Computed values

Task: estimate the HISS result for Ti₃Rh (Pm-3n).
Answer: mean density of states in a window of roughly ±0.2 eV centred on EF 0.873 states/eV per atom

Q: What does r2SCAN meta-GGA give for Cu₂HgPbS₄ (I-42m) ((001) biaxial strain, ε∥ = +2%, ε⊥ = 0)?
A: The mean density of states in a window of roughly ±0.2 eV centred on EF is 0.291 states/eV per atom, the elastic strain energy is 7.382 meV/atom and the average in-plane stress (σxx + σyy)/2 (tensile > 0) is 2.504 GPa.

Q: What does optB88-vdW give for La₂CuC (Immm) (in the unit cell of La₂RuC)?
A: The mean density of states in a window of roughly ±0.2 eV centred on EF is 0.845 states/eV per atom and the Fermi-surface average of vF is 2.974 10⁵ m/s.

Q: What does r2SCAN+SOC give for EuZn₂GaSi (I4mm)?
A: The mean density of states in a window of roughly ±0.2 eV centred on EF is 0.795 states/eV per atom, the maximum spin magnetic moment on a single atom is 6.426 μ_B and the maximum magnitude of the site-projected orbital moment is 0.334 μ_B.

Q: What does BLYP give for In₂GeBi₂ (C2/m) (remark: doubtful)?
A: The mean density of states in a window of roughly ±0.2 eV centred on EF is 0.361 states/eV per atom.

Q: What does r2SCAN meta-GGA give for RuPtNi₂Ge₂ (P4mm)?
A: The mean density of states in a window of roughly ±0.2 eV centred on EF is 0.776 states/eV per atom, the spin polarization near the Fermi level is -48.33 %, the maximum spin magnetic moment on a single atom is 0.796 μ_B, the ħω_p (directional average) is 2.972 eV, the unscreened plasma energy in the basal plane is 3.066 eV and the c-axis unscreened plasma energy is 2.774 eV.

Task: estimate the rev-vdW-DF2 result for TiPtS2Se2 (P-3m1) (at 6 GPa).
Answer: mean density of states in a window of roughly ±0.2 eV centred on EF 0.240 states/eV per atom

Q: What does MS2 give for Hf₂SiB₆ (P6/mmm)?
A: The mean density of states in a window of roughly ±0.2 eV centred on EF is 0.187 states/eV per atom.

Q: What does GFN1-xTB (tight binding) give for PbGe₇ (P-4m2)?
A: The mean density of states in a window of roughly ±0.2 eV centred on EF is 0.065 states/eV per atom, the Hill-averaged shear modulus GH is 26.26 GPa, the Hill Young's modulus EH is 69.35 GPa, the elastic modulus C11 is 101.0 GPa, the elastic modulus C12 is 40.74 GPa and the elastic modulus C13 is 50.64 GPa.

Q: What does DFT (PBEsol) give for LaCuN (P4₂/mmc)?
A: The mean density of states in a window of roughly ±0.2 eV centred on EF is 0.681 states/eV per atom, the Hill-averaged shear modulus GH is 50.35 GPa, the Hill Young's modulus EH is 132.4 GPa, the elastic modulus C11 is 209.9 GPa, the elastic modulus C12 is 77.33 GPa and the elastic modulus C13 is 87.24 GPa.

Q: What does OFR2 give for Ba₃LaN₄ (I4/mmm)?
A: The mean density of states in a window of roughly ±0.2 eV centred on EF is 0.408 states/eV per atom.

Q: What does LAK give for WMoPt₂ (Pmmm)?
A: The mean density of states in a window of roughly ±0.2 eV centred on EF is 0.769 states/eV per atom and the Fermi-surface average of vF is 3.743 10⁵ m/s.

Task: estimate the DFT (PBEsol) result for YCl (R-3m) (remark: doubtful: a missing or small moment may come from starting with too little spin, or none).
Answer: mean density of states in a window of roughly ±0.2 eV centred on EF 1.648 states/eV per atom and Fermi-surface average of vF 0.790 10⁵ m/s

Q: What does r2SCAN meta-GGA give for TiTaZrAl₅ (P4/mmm)?
A: The mean density of states in a window of roughly ±0.2 eV centred on EF is 0.383 states/eV per atom.

Q: What does DFT (PBEsol) give for ZrCuSn (P6₃mc) (biaxially strained by +0.5% in the (0001) plane)?
A: The mean density of states in a window of roughly ±0.2 eV centred on EF is 0.372 states/eV per atom, the elastic strain energy is 0.581 meV/atom and the average in-plane stress (σxx + σyy)/2 (tensile > 0) is 1.164 GPa.

Q: What does PBEsol+SOC give for LaAuSi₂ (R-3m)?
A: The mean density of states in a window of roughly ±0.2 eV centred on EF is 0.195 states/eV per atom and the Fermi-surface average of vF is 4.225 10⁵ m/s.

Task: estimate the LDA (VWN) result for La₂BCl (R-3m).
Answer: mean density of states in a window of roughly ±0.2 eV centred on EF 0.990 states/eV per atom and Fermi-surface average of vF 1.598 10⁵ m/s

Task: estimate the r2SCAN meta-GGA result for V₂Pt (Fmmm).
Answer: mean density of states in a window of roughly ±0.2 eV centred on EF 1.119 states/eV per atom and Fermi-surface average of vF 3.010 10⁵ m/s

Q: What does PBEsol+SOC give for LaCuZnGa₂ (I-4m2)?
A: The mean density of states in a window of roughly ±0.2 eV centred on EF is 0.407 states/eV per atom.

Task: estimate the DFT-LDA result for Ba₂TiS₂Te₂ (I4/mmm).
Answer: mean density of states in a window of roughly ±0.2 eV centred on EF 0.207 states/eV per atom

Q: What does vdW-DF-C09 give for Mn4GaAl (Cmmm) (-3.6% biaxial strain in the (001) plane)?
A: The mean density of states in a window of roughly ±0.2 eV centred on EF is 0.948 states/eV per atom.

Q: What does HSE06 hybrid DFT give for CuAl₆Ge₂ (P-62m)?
A: The mean density of states in a window of roughly ±0.2 eV centred on EF is 0.334 states/eV per atom.

Task: estimate the HSE06 hybrid DFT result for Sr₂PtAl (R3m) (+2% strain along the [11-20] axis, no transverse cell relaxation).
Answer: mean density of states in a window of roughly ±0.2 eV centred on EF 0.672 states/eV per atom, Fermi-surface average of vF 5.300 10⁵ m/s, elastic strain energy 2.680 meV/atom and uniaxial tensile stress (negative in compression) 1.105 GPa

Task: estimate the SG4 result for V₂NbMoC₃ (R3m).
Answer: mean density of states in a window of roughly ±0.2 eV centred on EF 0.563 states/eV per atom